First-principles data

When orthorhombic Sc4TeSe3Cl4 in Fmm2 is calculated with CAM-B3LYP (remark: doubtful: it includes the strain energy of another functional's geometry), the energy of mixing from ScSeCl and ScTeCl in the Pmmn structure is 12.09 meV/atom.
When monoclinic Sc2TeSeCl2 in C2/c is calculated with LDA (remark: doubtful: it includes the strain energy of another functional's geometry), the energy of mixing from ScSeCl and ScTeCl in the Pmmn structure is 7.362 meV/atom.